Computed values

Within SG4, a Hg atom occupying an Al lattice site in orthorhombic In3AlPAs3 in Pmm2 (1/4 substitution) is found to have a calculated gap between filled and empty levels of 0.000 eV. Within HSE06, a Sb atom occupying a Po lattice site in cubic PoO2 in Fm-3m (1/16 substitution) is found to have a calculated gap between filled and empty levels of 1.036 eV, a net spin moment of the cell of 1 μB and a largest spin moment on one atom of 0.251 μB. An In atom occupying a Ge lattice site (site 4 of 7) in triclinic SnGe7SeTe7 in P1 (1/14 substitution) was studied in TASK, where its calculated gap between filled and empty levels equals 0.000 eV. An In atom occupying a Pb lattice site (site 2 of 2) in rhombohedral Pb2ZrTiO6 in R3m (1/8 substitution) was studied in HSE06, where its calculated gap between filled and empty levels equals 1.262 eV, its net spin moment of the cell equals 1 μB and its largest spin moment on one atom equals 0.253 μB. A B atom occupying a Ga lattice site in hexagonal InGaO3 in P6_3/mmc (1/6 substitution) was studied in HSE06, where its calculated gap between filled and empty levels equals 2.681 eV. A neutral vacancy on the Br sublattice in tetragonal Tl5Te2Br in I4/mcm (32-atom host supercell) was studied in SCAN+rVV10, where its calculated gap between filled and empty levels equals 0.000 eV. Within PBEsol, a Mn atom occupying a Li lattice site in layered LiNbO2 (doped with 25% manganese) is found to have a calculated gap between filled and empty levels of 0.000 eV. Within HSE06, Ge substituting for Bi in Ba2SrNBi in P2/m (1 in 6) is found to have a calculated gap between filled and empty levels of 0.000 eV. A Te atom occupying a Zn lattice site in ilmenite-type ZnGeO3 in R-3 (1/8 substitution) was studied in DD-RSH-CAM, where its calculated gap between filled and empty levels equals 2.648 eV. A neutral vacancy on the Cd sublattice in tetragonal CdGa2O4 in P-42m (28-atom host supercell) was studied in DSH, where its calculated gap between filled and empty levels equals 3.329 eV, its net spin moment of the cell equals 2 μB and its largest spin moment on one atom equals 0.483 μB. Within DD-RSH-CAM, an As atom occupying a C lattice site in orthorhombic BaNCOI in Pnma (1/8 substitution) is found to have a calculated gap between filled and empty levels of 3.150 eV, a net spin moment of the cell of 1 μB and a largest spin moment on one atom of 0.483 μB. MgPbSnS3 in P3m1 was studied in LDA, where its calculated gap between filled and empty levels equals 0.106 eV.